First-principles data

compound & case & functional & separation of the titanium and carbon atoms between which the reaction forms a bond [Å] & Ti-C Mayer bond order (bond formed by the reaction) \\
\hline
product complex (PC) for the ligand exchange AlH(CH3)2(g) + TiCl4(g) → AlH(CH3)Cl(g) + Ti(CH3)Cl3(g) & multiplicity = 1 & ωB97X-D3(BJ) & 2.04 & 1.21 \\
gas-phase ligand-exchange intermediate (reactants Rh(CH2CHCH2)3 + TiCl4, products Rh(CH2CHCH2)2Cl + Ti(CH2CHCH2)Cl3) & singlet state, old and new bonds both present & ωB97X-D3(BJ) & 2.14 & 1.02 \\